First-principles data

Task: estimate the LDA result for Ga4Al3N7 [R3m, #160] (remark: doubtful: it includes the strain energy of another functional's geometry).
Answer: energy of formation -1.35 eV per atom

Task: estimate the PBEsol result for Al3PAs2 [P3m1, #156] (-0.5% biaxial strain in the (0001) plane).
Answer: energy relative to the unstrained cell 0.617 meV/atom and mean in-plane stress, positive in tension -0.849 GPa

Q: What does PBEsol give for B8 magnesium telluride (remark: without LO-TO splitting)?
A: The top optical phonon is 306 cm⁻¹.

Q: What does PBE0 give for PbCd5S2Se4 [Cm] (-1.5% uniaxial strain along [010])?
A: The calculated smallest direct gap is 2.839 eV.

Q: What does PBE give for CaMgTa2N4 [I-4m2] (-2.25% biaxial strain in the (001) plane, other dimensions held)?
A: The density of states within about 0.2 eV of the Fermi level is 0.250 states/eV per atom and the mean in-plane stress, positive in tension is -15.47 GPa.

Task: estimate the optB88-vdW result for ZrN (zirconium mononitride) [P63/mmc, #194] (remark: doubtful).
Answer: mean Fermi velocity 4.598 10⁵ m/s

Q: What does PET-OMAD-S+D3(BJ) (machine-learned potential) give for Li2NaBi [Fm-3m, #225]?
A: The lowest optical phonon at the zone centre (negative if imaginary) is 145.8 cm⁻¹.

Task: estimate the PBE+U result for Ba2LuCr3O8 [P4/mmm, #123].
Answer: lattice constant a 3.945 Å and lattice constant c 11.72 Å

Task: estimate the TPSS result for B2 TiCo [Pm-3m, #221] (remark: doubtful).
Answer: spin polarisation near the Fermi level 67.76 %

Task: estimate the rigid-ion Morse (force field) result for MgZnO2 [P3m1] (P3m1 order with 33% unlike pairs).
Answer: energy relative to the P3m1 order with 17% unlike pairs -0.168 meV/atom

Q: What does PBEsol give for face-centered cubic palladium?
A: The lattice constant a is 3.879 Å, the density is 12.11 g/cm³ and the mean distance to the nearest neighbour is 2.743 Å.
As measured, Pd (Fm-3m) has a = 3.89 Å (fcc, 298 K) and a density of 12.02 g/cm³ (at STP).

Task: estimate the PBE result for MgIn2SbP [P63mc, #186].
Answer: density 5.015 g/cm³, mean distance to the nearest neighbour 2.786 Å, lattice constant a 4.123 Å, lattice constant c 18.30 Å and mean distance from the Mg site to its 6 nearest neighbours 2.924 Å